| Crystal | Symmetry | System | Theory | Remark | Result |
|---|---|---|---|---|---|
| HfO2 | Pca21 | Mg on Hf's site next to Mg on Hf's site, charge -1, spin 1/2, about C1 symmetry, nucleus: O with 1 O at 1.33 Å, 2 Mg at 2.25 to 2.30 Å and 1 Hf at 2.50 Å, 1.33 Å from the atom with the most spin | r2SCAN on HSE06 geometries | this charge is never the stable one; the electron may be partly the host's own; in a test radical the isotropic part was over 25% off the all-electron value | isotropic ¹⁷O hyperfine coupling a -49.5 MHz; axial ¹⁷O hyperfine coupling b (A∥ = a + 2b) -70.0 MHz |
| α-Al2O3 | No. 167 | defect pair of an oxygen self-interstitial and a germanium-for-aluminum substitution, charge 0, spin 1/2, about C1 symmetry, nucleus: O with 3 Al at 1.83 to 2.03 Å and 1 Ge at 1.88 Å, 3.89 Å from the atom with the most spin | DFT-HSE06 | this charge is never the stable one | isotropic ¹⁷O hyperfine coupling a -22.6 MHz; axial ¹⁷O hyperfine coupling b (A∥ = a + 2b) -5.98 MHz; net spin on the atom (in its Voronoi cell) 0.031 electrons; net s spin on the atom (in its PAW sphere) 0.003 electrons; net p spin on the atom (in its PAW sphere) 0.026 electrons |